rubidium copper cadmium fluoride RbCuCdF6 in Imma
functional: r²SCAN
F 2p orbital occupancy per atom: 5.7
F 2p-band center vs. VBM (occupied states): -2.16 eV

La2RuCu3Ga4 in P-4m2
functional: r²SCAN
La 5d orbital occupancy per atom: 2.1
occupied La 5d band centre relative to E_F: -2.48 eV
La 4f orbital occupancy per atom: 0.2
occupied La 4f band centre relative to E_F: -1.69 eV
Ru 4d orbital occupancy per atom: 7.5
occupied Ru 4d band centre relative to E_F: -2.04 eV

strontium scandium aluminum sulfide Sr2ScAlS5 in Cmc21
functional: r²SCAN
Sc 3d orbital occupancy per atom: 1.6
Al 3p orbital occupancy per atom: 1.7
S 3p orbital occupancy per atom: 5.1
S 3p-band center vs. VBM (occupied states): -1.74 eV

B2C2Ca in I4/mcm
functional: r²SCAN
B 2p orbital occupancy per atom: 2.3
C 2p orbital occupancy per atom: 3.6
C 2p-band center vs. VBM (occupied states): -3.51 eV

Pd6SnBi2 in I4mm
functional: r²SCAN
Pd 4d orbital occupancy per atom: 9.4
occupied Pd 4d band centre relative to E_F: -2.91 eV
Sn 5s orbital occupancy per atom: 1.4
occupied Sn 5s band centre relative to E_F: -7.84 eV
Sn 5p orbital occupancy per atom: 2.5
occupied Sn 5p band centre relative to E_F: -4.21 eV

intermetallic BaLaAg2 in P21/m
functional: r²SCAN
Ba 5p orbital occupancy per atom: 6.0
occupied Ba 5p band centre relative to E_F: -14.17 eV
La 5d orbital occupancy per atom: 2.4
occupied La 5d band centre relative to E_F: -1.44 eV
La 4f orbital occupancy per atom: 0.1
occupied La 4f band centre relative to E_F: -1.74 eV

intermetallic Y2Pd4ZnSn3 in P-4m2
functional: r²SCAN
Y 4d orbital occupancy per atom: 2.0
occupied Y 4d band centre relative to E_F: -2.08 eV
Pd 4d orbital occupancy per atom: 9.3
occupied Pd 4d band centre relative to E_F: -3.39 eV
Zn 3d orbital occupancy per atom: 10
occupied Zn 3d band centre relative to E_F: -7.25 eV

calcium zirconium nitride CaZr3N4 in P63/mmc
functional: r²SCAN
Zr 4d orbital occupancy per atom: 2.3
occupied Zr 4d band centre relative to E_F: -4.37 eV
N 2p orbital occupancy per atom: 4.3
occupied N 2p band centre relative to E_F: -4.53 eV

copper gallium sulfide Cu3GaS4 in I-42m
functional: r²SCAN
Cu 3d orbital occupancy per atom: 9.6
occupied Cu 3d band centre relative to E_F: -2.39 eV
Ga 4s orbital occupancy per atom: 1.0
occupied Ga 4s band centre relative to E_F: -8.22 eV
Ga 4p orbital occupancy per atom: 1.7
S 3p orbital occupancy per atom: 4.8

intermetallic Ba3Ce2ThBi6 in C2/m
functional: r²SCAN+rVV10
Ba 5p orbital occupancy per atom: 6.0
occupied Ba 5p band centre relative to E_F: -13.36 eV
Ce 5d orbital occupancy per atom: 2.1
Ce 4f orbital occupancy per atom: 1.1
occupied Ce 4f band centre relative to E_F: -0.52 eV
Th 6d orbital occupancy per atom: 2.5

NiMnSc2O6 in P21/c
functional: r²SCAN+U
Ni 3d orbital occupancy per atom: 8.2
Ni 3d-band center vs. VBM (occupied states): -2.77 eV
Mn 3d orbital occupancy per atom: 4.8
Mn 3d-band center vs. VBM (occupied states): -4.16 eV
Sc 3d orbital occupancy per atom: 1.2
Sc 3d-band center vs. VBM (occupied states): -3.28 eV

intermetallic La4Ni2Au in Cc
functional: r²SCAN
Au 5d orbital occupancy per atom: 9.5
occupied Au 5d band centre relative to E_F: -5.03 eV

intermetallic HfRhAl in Pnma
functional: r²SCAN
Hf 5d orbital occupancy per atom: 2.9
occupied Hf 5d band centre relative to E_F: -2.80 eV
Rh 4d orbital occupancy per atom: 8.4
occupied Rh 4d band centre relative to E_F: -3.35 eV
Al 3p orbital occupancy per atom: 2.3
occupied Al 3p band centre relative to E_F: -3.42 eV

intermetallic La8IrIn2 in C2/m
functional: r²SCAN
In 5s orbital occupancy per atom: 1.1
occupied In 5s band centre relative to E_F: -5.35 eV
In 5p orbital occupancy per atom: 2.1
occupied In 5p band centre relative to E_F: -1.35 eV

C14H11N3S2 in P-1
functional: r²SCAN+rVV10
S 3p orbital occupancy per atom: 4.1
S 3p-band center vs. VBM (occupied states): -2.36 eV

NiPt4CuGa2 in P4/mmm
functional: r²SCAN
Ni 3d orbital occupancy per atom: 8.8
occupied Ni 3d band centre relative to E_F: -1.82 eV
Pt 5d orbital occupancy per atom: 9.1
occupied Pt 5d band centre relative to E_F: -3.65 eV
Cu 3d orbital occupancy per atom: 9.7
occupied Cu 3d band centre relative to E_F: -2.64 eV

niobium iron boride NbFe2B2 in I4/mmm
functional: r²SCAN
Nb 4d orbital occupancy per atom: 4.1
occupied Nb 4d band centre relative to E_F: -3.50 eV
Fe 3d orbital occupancy per atom: 6.7
occupied Fe 3d band centre relative to E_F: -3.17 eV
B 2p orbital occupancy per atom: 2.7
occupied B 2p band centre relative to E_F: -4.49 eV

intermetallic CuSn4 in I4/mmm
functional: r²SCAN
Cu 3d orbital occupancy per atom: 9.7
occupied Cu 3d band centre relative to E_F: -3.70 eV
Sn 5s orbital occupancy per atom: 1.6
occupied Sn 5s band centre relative to E_F: -7.14 eV
Sn 5p orbital occupancy per atom: 2.5
occupied Sn 5p band centre relative to E_F: -3.37 eV

BaCuFSe in P4/nmm
functional: r²SCAN
F 2p orbital occupancy per atom: 5.7
F 2p-band center vs. VBM (occupied states): -5.67 eV

intermetallic Hf2PdCu3Al2 in P3m1
functional: r²SCAN
Al 3p orbital occupancy per atom: 2.6
occupied Al 3p band centre relative to E_F: -3.18 eV

LaScO3 in R-3c
functional: r²SCAN
O 2p orbital occupancy per atom: 4.9
O 2p-band center vs. VBM (occupied states): -1.71 eV

intermetallic La3Pt6Ga2 in Im-3m
functional: r²SCAN
La 5d orbital occupancy per atom: 2.1
occupied La 5d band centre relative to E_F: -2.96 eV
La 4f orbital occupancy per atom: 0.2
occupied La 4f band centre relative to E_F: -2.74 eV
Pt 5d orbital occupancy per atom: 8.9
occupied Pt 5d band centre relative to E_F: -3.61 eV

AlInSe2Te2Zn in P1
functional: r²SCAN+rVV10
Zn 3d orbital occupancy per atom: 10
Zn 3d-band center vs. VBM (occupied states): -6.80 eV
In 5s orbital occupancy per atom: 1.1
In 5s-band center vs. VBM (occupied states): -6.02 eV
In 5p orbital occupancy per atom: 1.7
Al 3p orbital occupancy per atom: 1.7

lithium barium chloride LiBaCl3 in Pm-3m
functional: r²SCAN
Ba 5p orbital occupancy per atom: 6.0
Ba 5p-band center vs. VBM (occupied states): -11.31 eV
Cl 3p orbital occupancy per atom: 5.8
Cl 3p-band center vs. VBM (occupied states): -1.31 eV

intermetallic Ca2Pd3AuSn4 in P-4m2
functional: r²SCAN
Sn 5p orbital occupancy per atom: 3.0
occupied Sn 5p band centre relative to E_F: -2.98 eV

Ba3ScZn4 in P4/mmm
functional: r²SCAN
Ba 5p orbital occupancy per atom: 6.0
occupied Ba 5p band centre relative to E_F: -14.05 eV
Sc 3d orbital occupancy per atom: 2.2
occupied Sc 3d band centre relative to E_F: -1.20 eV
Zn 3d orbital occupancy per atom: 10
occupied Zn 3d band centre relative to E_F: -7.22 eV

copper gold germanide Cu6Au12Ge in R-3
functional: r²SCAN
Ge 4p orbital occupancy per atom: 2.9
occupied Ge 4p band centre relative to E_F: -4.37 eV

intermetallic Sr2Rh2ZnGa in Ibam
functional: r²SCAN
Rh 4d orbital occupancy per atom: 8.8
occupied Rh 4d band centre relative to E_F: -1.96 eV
Zn 3d orbital occupancy per atom: 10
occupied Zn 3d band centre relative to E_F: -7.15 eV
Ga 4s orbital occupancy per atom: 1.4
occupied Ga 4s band centre relative to E_F: -6.58 eV

La2AgZn7 in P-4m2
functional: r²SCAN
La 5d orbital occupancy per atom: 2.8
occupied La 5d band centre relative to E_F: -1.85 eV
La 4f orbital occupancy per atom: 0.2
occupied La 4f band centre relative to E_F: -1.38 eV
Ag 4d orbital occupancy per atom: 9.8
occupied Ag 4d band centre relative to E_F: -5.16 eV

C11H15NO2 in P21
functional: r²SCAN+rVV10
C 2p orbital occupancy per atom: 2.8
C 2p-band center vs. VBM (occupied states): -5.43 eV
H 1s orbital occupancy per atom: 0.6
H 1s-band center vs. VBM (occupied states): -6.10 eV
O 2p orbital occupancy per atom: 4.7
O 2p-band center vs. VBM (occupied states): -4.84 eV

cesium zinc bromide Cs3ZnBr5 in I4/mcm
functional: r²SCAN+rVV10
Cs 5p orbital occupancy per atom: 6.0
Cs 5p-band center vs. VBM (occupied states): -6.66 eV
Zn 3d orbital occupancy per atom: 10
Zn 3d-band center vs. VBM (occupied states): -5.57 eV
Br 4p orbital occupancy per atom: 5.7
Br 4p-band center vs. VBM (occupied states): -1.14 eV

ordered Sr0.5Ca0.5Al in Cmcm
functional: r²SCAN
Al 3p orbital occupancy per atom: 2.9
occupied Al 3p band centre relative to E_F: -2.11 eV